Computed values

According to DFT (r2SCAN), diffusion of the pair of substitutional Ti and a vacancy on Si sites along the (011) twin boundary in MnP-type NiSi (remark: not checked against measurements) has a migration barrier along [100] of 1.59 eV, a migration barrier along [01-1] of 1.59 eV, a lowest activation energy for migration along the boundary minus that in the bulk of 0.43 eV and a migration barrier in the easiest direction minus the bulk's, plus the segregation energy of 0.07 eV.

At the RPBE level, a Ga dangling bond back-bonded to three N atoms near the Al2O3/Al0.25Ga0.75N(0001) interface (0.9 Å into the Al0.25Ga0.75N from interface 1, the Ga face, (0001), of Al0.25Ga0.75N against Al2O3, total charge 0, reaction: Ga-H + NH3 → Ga-NH2 + H2) (remark: one path at one site in one model; an end point may not be fully relaxed; not checked against measurements) shows an E_rel of the initial state (ref. charge-neutral passivated site alone and free NH3) of 2.01 eV, a relative energy of the transition structure (zero: neutral passivated defect alone + gaseous NH3) of 2.91 eV and a final-state energy relative to the isolated neutral passivated site and gas-phase NH3 of 2.16 eV.

At the PBEsol on HSE06 geometries level, an Al-for-Hf substitution adjacent to a Ga-for-Hf substitution in HfZrO4 (HZO) in Pc (polar orthorhombic phase, Hf and Zr in alternate (001) planes, charge -1, spin 1/2, about C1 symmetry, nucleus: Zr with 7 O at 2.05 to 2.34 Å, 3.5 Å from the atom with the most spin) (remark: this charge is never the stable one; the isotropic part lacks core polarization) shows a ⁹¹Zr dipolar hyperfine term T (A∥ = a_iso + 2T) of -0.46 MHz.

According to HSE06 on r2SCAN+rVV10 geometries, antipolar orthorhombic (Pbca) HfO2 with S on 1.56% of the anion sites (stress-free, Hf32O63S cell) (remark: not checked against measurements) has a highest occupied level relative to that of the polar Pca2_1 phase, aligned at the anions of -0.06 eV and a conduction-band offset relative to the polar Pca21 phase (anion-aligned) of -0.19 eV.

According to DFT (r2SCAN), the Mn-Mn pair (Mn on Ru's site) in Ru in P63/mmc (96-site supercell) (remark: not checked against measurements; the functionals find different magnetic states; this functional magnetizes the host in some of these cells, perhaps spuriously; only an order of magnitude, with no vibrational entropy) has a log10 of the equilibrium association constant K = [XY]/([X][Y]) in dilute solution at 100 °C (pair and free-solute concentrations per host atom) of 2.1 and a log10 of the equilibrium association constant K = [XY]/([X][Y]) in dilute solution at 400 °C (pair and free-solute concentrations per host atom) of 1.7.

At the RPBE//r2SCAN+rVV10 level, the reaction HCl(g) → HCl(surface, split or whole) on HCl adsorbed at 1.0 nm⁻² on hydroxylated bixbyite Y2O3(111) bearing 3.1 bridge-bonded OH per nm² (periodic surface cell, 1.94 nm² in area) (remark: not checked against measurements; a rebuilt layer, which a real surface needn't reach) shows an average reaction energy from zero to this coverage of -1.87 eV and an average reaction energy from 0.5 per nm² to this coverage of -1.56 eV.

At the rev-vdW-DF2 level, an ordered monolayer of the phosphonic acid C12H24F3O3P (R-PO(OH)2 → RPO3H* + H*, R = 12,12,12-trifluorododecyl, H* on a surface anion) on bare (-111)-oriented monoclinic ZrO2 surface (molecules packed at 4.51 per nm², 2 to a cell) (remark: this kind of calculation missed its lab check; a proton has passed between the heads, so the equation gives their average form) shows a height of the monolayer's topmost atom above that of the uncoated surface, excluding hydrogen atoms of 16.1 Å.

According to hybrid DFT (HSE06), a substitutional Au impurity adjacent to a substitutional In impurity in c-silicon (charge +1, spin 1/2, about Cs symmetry, nucleus: Si with 3 Si at 2.33 to 2.35 Å and 1 In at 2.54 Å, 6.27 Å from the atom with the most spin) (remark: the isotropic part lacks core polarization) has an isotropic ²⁹Si hyperfine parameter A_iso of -13.9 MHz and an axial component b of the ²⁹Si hyperfine tensor (A∥ = a + 2b) of -7.04 MHz.

At the RPBE level, a F monomer on Ir(100) (remark: the same calculation in r2SCAN+rVV10 missed its lab check on barriers) shows an activation energy for adatom hopping along the easiest direction of 0.134 eV.

According to r2SCAN ΔSCF on r2SCAN+rVV10 geometries, an Al atom (bonded to N, and to 3 Rh of the surface) of intact adsorbed AlH3(NMe3) on bare Rh(111) (coverage 1.01 per nm²) (remark: its lab check passed, but had no case like this; partly dissociated, with a bond stretched by over 18%; its calibration, in a metal, may not carry over) has an Al 2p3/2 BE (vs. E_F, one-point calibration to experiment) of 73.34 eV.

According to DFT (r2SCAN), an O atom (bonded to 1 In and 2 Ga; 2.51 Å from the defect) at an O vacancy (charge +2; the missing O was bonded to 1 In and 2 Ga; nearest metals Ga at 2.4 Å, Ga at 2.6 Å, In at 2.6 Å, In at 3.0 Å and Ga at 3.1 Å) in indium gallium oxide (amorphous, 1 In per 5 Ga) (remark: such values missed their lab check; a learned potential made the glass; includes a lasting rearrangement of the glass) has a ¹⁷O quadrupole coupling C_Q (eQV_zz/h) of 5.46 MHz and an EFG tensor asymmetry of 0.45.

At the r2SCAN+rVV10 level, the reaction O-H* + Cu(hfac)(vtms) → O-Cu(vtms)* + Hhfac (first ligand exchange; vtms = vinyltrimethylsilane) on hydroxylated m-HfO2(-111) (2.3 terminal OH nm⁻², 2.3 bridging OH nm⁻²) (slab model with a 1.31 nm² lateral cell) (remark: not checked against measurements; a bond of the adsorbed molecule has already changed; other bonds change too) shows a reactant adsorption energy (negative if bound) of -2.16 eV.

According to DD-RSH-CAM, a Pt-for-La substitution in cubic lanthanum oxide (Wyckoff 24d, CN = 6 (O), d_avg = 2.45 Å) (remark: spin-orbit coupling matters here, and is left out; less sure for a partly filled d or f shell; r2SCAN misplaces the host's 4f levels; the host's gap may be too wide) has a transition level ε(3+/2+) measured from the VBM of 1.76 eV, a transition level ε(3+/2+) measured down from the CBM of 4.46 eV, a transition level ε(2+/+) measured from the VBM of 2.02 eV, a transition level ε(2+/+) measured down from the CBM of 4.20 eV, a transition level ε(+/0) measured from the VBM of 2.34 eV and a transition level ε(+/0) measured down from the CBM of 3.88 eV.

At the r2SCAN+rVV10 level, a bilayer of GaSe-type GaInS2 (S-Ga-In-S from the bottom) on SnSe2 in AbC AccA stacking (sites lettered from the bottom, anions in capitals, strained to a common lattice) (remark: not checked against measurements) shows a valence-band maximum (VBM) aligned to the vacuum above the slab (at a fraction 0.24 of the Γ→M line) of -6.518 eV, a contribution of layer 1 from the bottom to the valence band maximum of 100 %, a contribution of layer 2 from the bottom to the valence band maximum of 0.00 %, an E_CBM at M w.r.t. the vacuum above the top surface of -5.476 eV, a CBM weight on layer 1 from the bottom of 97 % and a CBM weight on layer 2 from the bottom of 3 %.

According to DFT (r2SCAN), an O atom (bonded to 1 In and 2 Zn; to 1 In and 3 Zn without the defect; 3.51 Å from the defect) at an O vacancy (charge 0; the missing O was bonded to 4 Zn; nearest metals Zn at 1.2 Å, Zn at 1.5 Å, Zn at 2.6 Å, Zn at 3.0 Å and Zn at 3.0 Å) in indium zinc oxide (amorphous, 1 In per 3 Zn) (remark: not checked against measurements; a learned potential made the glass; it may ionize in a larger cell; includes a lasting rearrangement of the glass; with the core hole its sign may differ) has an initial-state ΔBE(O 1s) vs. the O mean in the defect-free film of -0.64 eV and a defect-induced initial-state shift in the O 1s binding energy of the same atom of -0.09 eV.

According to HSE06 ΔSCF, an O atom (bonded to 2 Si at 1.62 to 1.64 Å with an angle of 167°; 3.8 Å from the defect's centre; 1.1 Å into the amorphous SiO2 from the interface) at a Si dangling bond (backed by three Si, a model of the Pb1 centre) with added Br (charge 0; at the interface) in a stack of SiO2 on (001) silicon (remark: atoms' shifts narrowly missed their lab check; one small model of the interface) has a ΔBE (O 1s, same atom, with defect minus without) of -0.15 eV.

According to rev-vdW-DF2, the reaction SiH2Cl2* → SiH2Cl* + Cl* on Ni-terminated δ-Ni2Si(100) (axes b < a < c) precovered with 5.7 Cl per nm² (slab area 1.05 × 10⁻¹⁴ cm² per cell) (remark: the barrier may be too high, as the path starts above the reactants' lowest state) has a d_TS(Si-Cl), breaking bond of 2.58 Å, a modulus of the imaginary harmonic frequency of the transition structure on a rigid slab of 60 cm⁻¹, a Q_ads^TS (Bader, net) of -0.19 e and a ZPE(TS) − ZPE(reactant state) of -0.01 eV.

At the transition-state theory on r2SCAN+rVV10 level, the reaction Si-Si + H2S → Si-SH + H-Si of one molecule with one Si-Si bond in hydrogenated a-Si containing 10 atomic percent hydrogen (represented by H12Si108) (at one 2.45 Å bond picked for a low product, with the attacked Si bonded to 1 H and 3 Si, and the leaving Si to 4 Si at angles of 109°, 119° and 122° to the bond) (remark: not checked against measurements; a learned potential made the glass; other bonds change too; no tunnelling or back reaction) shows a log10 of the pre-exponential factor in s⁻¹ at 25 °C, including the zero-point contribution of 13.5, a log10(k/s⁻¹) at 400 °C, with the molecule already next to the bond of 0.2, a log10 of the pre-exponential factor in s⁻¹ at 400 °C, including the zero-point contribution of 12.6, a log10(k/s⁻¹) at 900 °C, with the molecule already next to the bond of 5.2 and a log10 of the pre-exponential factor in s⁻¹ at 900 °C, including the zero-point contribution of 12.4.

According to G0W0@ωB97X-D3(BJ)//ωB97X-D3(BJ), gaseous NiCl2(cod) (name: dichloro(1,5-cyclooctadiene)nickel) (remark: not checked against measurements) has an ionization energy of occupied level 43, counted from the highest, degenerate levels grouped of 27.1 eV.

According to r2SCAN with HSE06 band edges, Bi on Ba's site in tetragonal BaTiO3 in P4mm (remark: the perfect host is probably unstable at 0 K; a further charge may be stable) has a most positive stable charge of 1 e and a lower limit of the stable charge states of 0.00 e.

At the B3LYP-D4/C-PCM level, the second intermediate formed during Si–N scission of the Si3N4 model cluster Si(OH)3-NHSiH3 by HF2⁻ in water (no further explicit waters, etchant at 1 mol/L, associative path; at this point: adduct) shows a Si–N distance to the leaving group of 2.010 Å, a new-bond length d(Si–F) of 1.712 Å and a ∠(new bond, bond to LG) of 176 deg.

According to detailed balance with unit sticking on rev-vdW-DF2, cyclo[CH(SiCl3)CHCHCHCH] adsorbed on the mixed Si/Ti termination of C54-TiSi2(131), axes labelled a < b < c (remark: this method missed its lab check on binding energies; some starts fell apart, so it may be short-lived) has a log₁₀ of the desorption rate coefficient in s⁻¹ at 200 °C of -1.1, a log₁₀ of the desorption rate coefficient in s⁻¹ at 300 °C of 2.3 and a log₁₀ of the desorption rate coefficient in s⁻¹ at 400 °C of 4.7.

At the rev-vdW-DF2 level, the reaction Hf(cyclo[CCHCHCHCH])(Cp)* → Hf(Cp)* + cyclo[CCHCHCHCH]* on Si-terminated HfSi(210) (axes b < c < a) (remark: this method missed its lab check) shows an E_a from the adsorbed reactant of 0.94 eV.

According to DFT (r2SCAN), As on N's site next to B on Ga's site in wurtzite GaN in P63mc (charge +4, C1 symmetry, local vibrational mode: the 4th highest of 5 found about its light atoms, in a phonon gap) (remark: its lab check passed, but had no case like this; further local modes may be missing) has a change in harmonic wavenumber when the defect's boron-11 atom is replaced by boron-10 of 5.5 cm⁻¹ and a change in harmonic vibrational frequency upon ¹⁵N labeling of one ¹⁴N located 1.47 Å from the B of the defect of -6.7 cm⁻¹.